Simulation summary

[HSE06 hybrid DFT] an N dangling bond (backed by two Si) with Se in place of the N near the interface of Si3N4 on the polar faces of GaN, 5.4 Å into the amorphous Si3N4 from interface 1, the Ga face, (0001), of GaN against Si3N4 (remark: one site in one model; the defect moves or rebonds away from this site; this method missed its lab check): defect transition level (+2/0) above EV of GaN = 1.58 eV
[r2SCAN meta-GGA] V_N near the SiO₂/GaN(11̄00) interface, 0.5 angstroms inside the GaN from interface 1, at a site with 3 Ga and 1 Si bonds (remark: one site in one model; one charge is only metastable; includes a wider rearrangement of the stack; the carrier is trapped on other atoms nearby; the same calculation in HSE06 missed its lab check): defect transition level (0/-1) above EV of GaN = 2.40 eV